Task: estimate the vdW-DF-cx result for Ir_Co (site 1 of 2) in LaYCo2 (C2) (1 in every 14 substituted).
Answer: D(E) averaged from about 0.4 eV below to about 0.4 eV above EF 1.227 states/eV per atom

Q: What does r²SCAN+rVV10 give for Fe_Ni in MnNiN2 (I-42d) (1 in every 8 substituted)?
A: The D(E) averaged from about 0.4 eV below to about 0.4 eV above EF is 0.659 states/eV per atom.

Q: What does TM give for Ti3NbRu4 (P4/mmm)?
A: The D(E) averaged from about 0.4 eV below to about 0.4 eV above EF is 0.571 states/eV per atom.

Q: What does rMS-RPBEl give for neutral V_Mo (site 1 of 2) in Mo2Ru3Co3 (P-6m2) (periodic cell with 24 atoms)?
A: The D(E) averaged from about 0.4 eV below to about 0.4 eV above EF is 1.015 states/eV per atom, the spin polarization near the Fermi level is -17.85 %, the net spin magnetic moment per cell is 11.74 μB and the maximum atom-resolved spin moment is 1.445 μB.

Q: What does HSE06 give for Cd_Pd (site 4 of 5) in Mg3Pd12Ga (P4/mmm) (1 in every 24 substituted)?
A: The D(E) averaged from about 0.4 eV below to about 0.4 eV above EF is 0.529 states/eV per atom.

Q: What does optB88-vdW give for Y substituting for Ta in AlB2-type TaB2 (P6/mmm) (12.5% Y)?
A: The D(E) averaged from about 0.4 eV below to about 0.4 eV above EF is 0.312 states/eV per atom.

Task: estimate the r²SCAN+rVV10 result for Au substituting for Pt in Pt4Cu3Al (C2/m) (1 in 16).
Answer: D(E) averaged from about 0.4 eV below to about 0.4 eV above EF 0.384 states/eV per atom

Q: What does HSE03 give for Li substituting for Ge in Ti5Ge3 (P63/mcm) (8.33% Li)?
A: The D(E) averaged from about 0.4 eV below to about 0.4 eV above EF is 0.520 states/eV per atom.

Task: estimate the r²SCAN+SOC result for Al substituting for Ga in TiIr2Ga (P4/mmm) (1 in 8).
Answer: D(E) averaged from about 0.4 eV below to about 0.4 eV above EF 0.469 states/eV per atom

Q: What does HISS give for Mn_W (next to 6 Mo and 2 W) in W5Mo7 (C2/m) (1 in every 15 substituted)?
A: The D(E) averaged from about 0.4 eV below to about 0.4 eV above EF is 0.360 states/eV per atom, the spin polarization near the Fermi level is 1.97 % and the maximum atom-resolved spin moment is 4.100 μB.

Task: estimate the r2SCAN result for neutral V_Ga (site 3 of 3) in Ir6CoGa5 (Immm) (periodic cell with 24 atoms).
Answer: D(E) averaged from about 0.4 eV below to about 0.4 eV above EF 0.310 states/eV per atom, spin polarization near the Fermi level -13.01 %, net spin magnetic moment per cell 5.842 μB and maximum atom-resolved spin moment 2.232 μB

Task: estimate the HSEsol result for Al substituting for Ge in ZrPtGe (P63mc) (1 in 12).
Answer: D(E) averaged from about 0.4 eV below to about 0.4 eV above EF 0.094 states/eV per atom

Q: What does HSE03 give for PdTe2 (P-3m1)?
A: The D(E) averaged from about 0.4 eV below to about 0.4 eV above EF is 0.378 states/eV per atom.

Q: What does LDA give for MnFe2Co4Pd2 (P3m1)?
A: The D(E) averaged from about 0.4 eV below to about 0.4 eV above EF is 1.263 states/eV per atom, the spin polarization near the Fermi level is -38.97 % and the maximum atom-resolved spin moment is 2.959 μB.

Task: estimate the HSE06 result for VPd (Pnma).
Answer: D(E) averaged from about 0.4 eV below to about 0.4 eV above EF 0.837 states/eV per atom

Q: What does r²SCAN+rVV10 give for Mn_Ru in RuNi7 (Fm-3m) (1 in every 4 substituted)?
A: The D(E) averaged from about 0.4 eV below to about 0.4 eV above EF is 0.997 states/eV per atom, the spin polarization near the Fermi level is -60.97 %, the net spin magnetic moment per cell is 29.91 μB and the maximum atom-resolved spin moment is 3.629 μB.

Task: estimate the PBEsol result for neutral Mn_Sc in Sc2MnPt9 (P4/mmm) (periodic cell with 24 atoms).
Answer: D(E) averaged from about 0.4 eV below to about 0.4 eV above EF 0.738 states/eV per atom, spin polarization near the Fermi level 23.78 %, net spin magnetic moment per cell 11.87 μB and maximum atom-resolved spin moment 3.788 μB

Task: estimate the AM05 result for Zr_Ti in TiWMn4 (F-43m) (1 in every 4 substituted).
Answer: D(E) averaged from about 0.4 eV below to about 0.4 eV above EF 1.471 states/eV per atom

Task: estimate the SCAN+rVV10 result for Sn substituting for Hf in Ti3Hf2C2N3 (R-3m) (1 in 8).
Answer: D(E) averaged from about 0.4 eV below to about 0.4 eV above EF 0.325 states/eV per atom

Task: estimate the r2SCAN result for fcc Pt.
Answer: D(E) averaged from about 0.4 eV below to about 0.4 eV above EF 1.474 states/eV per atom

Q: What does optB88-vdW give for neutral V_B in La4B2N5 (C2/m) (periodic cell with 33 atoms)?
A: The D(E) averaged from about 0.4 eV below to about 0.4 eV above EF is 0.126 states/eV per atom.

Q: What does PBEsol give for Al_Ge (site 4 of 8) in SnGe8C (Cm) (1 in every 24 substituted)?
A: The D(E) averaged from about 0.4 eV below to about 0.4 eV above EF is 0.151 states/eV per atom.

Q: What does BEEF-vdW give for a neutral Fe vacancy (site 2 of 3) in Fe5NiB6 (Amm2) (36-atom cell)?
A: The D(E) averaged from about 0.4 eV below to about 0.4 eV above EF is 0.664 states/eV per atom, the spin polarization near the Fermi level is -40.06 %, the net spin magnetic moment per cell is 11.55 μB and the maximum atom-resolved spin moment is 1.148 μB.

Q: What does LDA give for neutral Rh_i in Sr3Rh2Cu (R-3c) (periodic cell with 24 atoms)?
A: The D(E) averaged from about 0.4 eV below to about 0.4 eV above EF is 0.785 states/eV per atom.